First-principles data

Compound  Space group  Case  Functional  Remark  Smallest first-neighbour distance of mercury [Å]  Longest Hg bond length in the first coordination shell [Å]
Sr2HgO2Cl2  C2/m  (001) biaxial strain, ε∥ = +1%, ε⊥ = 0  r2SCAN  doubtful: two programs disagree under PBEsol  1.992  1.992